Simulation summary

r2SCAN-D4//ωB97X-D3(BJ) gives the gas-phase DEA pathway of BCl(PH₃) with BCl⁻ as the ionic fragment and PH₃ as the neutral fragment (remark: not checked against measurements; a ground state's spin is unsure; the neutral has a lower form) a thermodynamic energy threshold E_thr at 0 K of -0.10 eV.
DFT-PBEsol predicts that Mn at the Σ27 (115)[1-10] symmetric tilt grain boundary in fcc Cu (solute coverage of 1.0 nm⁻²) (remark: the same calculation in r2SCAN missed its lab check; may depend on the cell's size) has a segregation energy at the most favorable segregation site, referenced to the lowest-energy bulk Cu site (negative means segregation is favorable) of -0.19 eV.
ωB97M(2)//PBE0-D3(BJ) predicts that the gas-phase reaction MoEt6 + NH3 → MoEt5(NH2) + C2H6 (remark: not checked against measurements; the barrier from the reactants' complex may be much higher) has a one-step enthalpic barrier at 298 K, measured from the isolated reactants of 95.0 kJ/mol.
r2SCAN-D4//PBE0-D3(BJ) predicts that the gas-phase reaction As(vinyl)Cl2 → AsCl2 + vinyl (remark: not checked against measurements) has a BDE_298 of 270.5 kJ/mol.
PBEsol ΔSCF on r2SCAN+rVV10 geometries gives an I atom (bonded to Si; accepting an H bond from O; one of 3 alike) of intact adsorbed SiI4 on amorphous Al2O3 with 7.2 OH per nm² (coverage 0.90 per nm²) (remark: not checked against measurements; one small patch, and a learned potential made the glass; the surface is metastable, as it has a lower form; at best metastable, as a reacted form is lower) an I 3d5/2 XPS chemical shift referenced to the I atom bonded to Si in the free SiI₄ molecule of -2.11 eV.
transition-state theory on optB88-vdW//r2SCAN+rVV10 predicts that the reaction N-H* + MoO2Cl2 → N-MoO2Cl* + HCl at a full inhibitor layer of benzoic acid (bound by PhCOOH + NH2* → C7H5O2* + NH3; 4.3 per nm²), less one molecule per cell, on a-Si₃N₄ surface bearing 4.3 NH₂ groups and 4.3 NH groups per nm² (cell footprint 1.16 nm², gas pressure set to 10 Pa) (remark: not checked against measurements; an unconfirmed saddle; its edge-sharing tetrahedra may be unusually reactive; one patch of a glass that a learned potential made; the slab has a lower form; with estimated vibrations) has an Arrhenius activation energy referenced to the adsorbed state at 400 °C of 1.09 eV, a log10(k/s⁻¹) from the adsorbed state at 400 °C of 3.8, a log10(k_−1/s⁻¹) for the reverse step at 400 °C of 10.8 and a log10 of the fraction of impinging molecules that react at 400 °C of -8.0.
r2SCAN+rVV10 predicts that w-GaN:Sc with Sc at 50% of cation sites (zero stress, one Ga₂₄Sc₂₄N₄₈ SQS supercell, best unconstrained minimum-energy path found for switching 48 f.u.) has a cell volume per cation at the saddle point of 24.84 Å3, an axial ratio c/a of the saddle-point configuration of 1.386 and a calculated energy band gap (at the transition state) of 2.0 eV.
harmonic transition-state theory on rev-vdW-DF2 gives *CH₃C(C)CH₂ → *CH₃C(C)CH + *H over W(110) (remark: this method missed its lab check on barriers) a log10 k_fwd (s⁻¹) at 200 °C of 10.4, a log10 k_fwd (s⁻¹) at 300 °C of 10.9, a log10 k_fwd (s⁻¹) at 400 °C of 11.3 and a log₁₀(k_−1/s⁻¹), reverse step, per site with θ = 1 for each reacting adsorbate, T = 300 °C of 4.5.
ωB97M-V//PBE0-D3(BJ) gives the gas-phase reaction LaCp3(PMe3) → LaCp3 + PMe3 (remark: not checked against measurements) a BDE_298 of 88.1 kJ/mol, a G(products) − G(reactants) at 298 K and 1 bar of 38 kJ/mol, a G(products) − G(reactants) at 500 K and 1 bar of 1 kJ/mol and a G(products) − G(reactants) at 700 K and 1 bar of -35 kJ/mol.
rev-vdW-DF2 predicts that the band of the Si-Cl stretch of Cl bonded to Si (one mode per cell) at the reacting site before the step SiH2Cl* → SiH* + HCl(g) (at two bonded surface atoms (Ge-SiH2Cl and Ge-H)) on otherwise hydrogen-terminated Si(110) surface (lateral cell size 1.3 nm²) (remark: not checked against measurements) has an IR intensity per cell with the field normal to the surface of 29 km/mol.
LAK + Boltzmann transport with a constant mean free path predicts that Hf4CuSi4 in C2/m (r2SCAN structure, axes b < c < a) (remark: the same calculation in r2SCAN missed its lab check) has a nH(295 K) from the magnitude of the mean Hall coefficient of 0.980 ×10²² cm⁻³ and a 295 K Hall mobility per nm of MFP of 2.99 cm² V⁻¹ s⁻¹.
DFT-r2SCAN predicts that Te on O's site in monoclinic HfO2 in P21/c (on the O site with 4 Hf neighbours at a mean 2.20 Å, net spin 0 μB at charge +6 and 1 μB at charge +5) (remark: it has rearranged away from the named sites; one charge is never the lowest (negative U); an unsure charge correction) has a configuration coordinate displacement ΔQ for the +6/+5 transition of 6.87 amu^½ Å and a peak atomic displacement for the +6/+5 charge-state pair of 0.95 angstrom.
DFT-HSE06 gives an O vacancy in amorphous InGaZnO4 (mean over 5 sites with 2 In + 1 Ga + 1 Zn around the O site) (remark: a learned potential made the glass; probably too shallow; leaves out levels buried in the valence band; some of its traps are shallow in r2SCAN, and may ionise in a larger cell) a position of the filled Kohn-Sham defect state relative to the CBM, q = 0 of -1.09 eV.
RPBE//rev-vdW-DF2 predicts that the loss of one F atom from adsorbed TiNF₂ to the N/Ti-terminated TiN(100) surface, leaving TiNF* and F* has a forward activation barrier from the adsorbed reactant of 2.01 eV.
B3LYP-D4/C-PCM predicts that the second intermediate in the aqueous cleavage of the Ge-Ge bond of GeH(OH)2-GeH3 (a cluster model of germanium) by HF2⁻ (3 further explicit waters, etchant at 1 mol/L, associative path; at this point: with the bond broken and a new group on the center) has a Ge-Ge bond distance (bond to the leaving group) of 4.113 angstrom, a length of the new Ge-F bond of 1.773 angstrom and an angle subtended at the central atom by the added group and the leaving group of 151 degrees.
rev-vdW-DF2 predicts that B in place of one Rh atom 0.2 Å below the Al/Rh-terminated RhAl(110) surface (remark: this method missed its lab check on pure metals) has an E_form(B_Rh) with respect to BH₃(g) − 3/2 H₂(g) and solid Rh of 2.12 eV and a ΔE_seg (this site minus the equivalent site at 4.3 Å depth) of -1.28 eV.